First-principles data

r2SCAN run on ZrW intermetallic in R-3m, No. 166 finished: net magnetic moment μ = 0.01 μB/atom
r2SCAN run on BaFe2O4 in I41/a finished: G-modulus = 34 GPa, E = 92 GPa
r2SCAN+D4 run on C14H6N6Se in P1 finished: compression modulus = 16 GPa
r2SCAN+U run on Ni2ScNbO6 (nickel scandium niobium oxide) in P4/nmm, No. 129 finished: net magnetic moment μ = 0.00 μB/atom
r2SCAN run on BeAl2GeN4 in Pc, No. 7 finished: net magnetic moment μ = 0.00 μB/atom
r2SCAN run on LiBeP (lithium beryllium phosphide) in P63/mmc, No. 194, (0001)-oriented surface (remark: may be polar) finished: specific surface energy = 1.20 J/m²
r2SCAN+rVV10 run on Ag3AlP2 in Pm finished: formation energy = -0.18 eV per atom
r2SCAN run on ordered Ni3Ge0.5Si0.5 in P4/mmm, No. 123 finished: ρ = 8.78 g/cm3, decomposition energy (negative if stable) = 0 meV/atom, cohesion energy = 4.90 eV per atom, total density of states (TDOS) at E_F = 0.49 per eV per atom
r2SCAN run on CeYH4 (cerium yttrium hydride) in P4/mmm, No. 123 (remark: the magnetic order is undecided) finished: net magnetic moment μ = 0.20 μB/atom
r2SCAN run on Au7Sn2C (gold tin carbide) in P-31m, No. 162 finished: average volume per atom = 18.9 Å3/atom
r2SCAN run on Li2Ba2Se3 (lithium barium selenide) in Pbam, No. 55, spin polarization neglected finished: average volume per atom = 27.2 Å3/atom
r2SCAN+rVV10 run on MgNi5As4 (magnesium nickel arsenide) in Pmmn, No. 59 finished: net magnetic moment μ = 0.00 μB/atom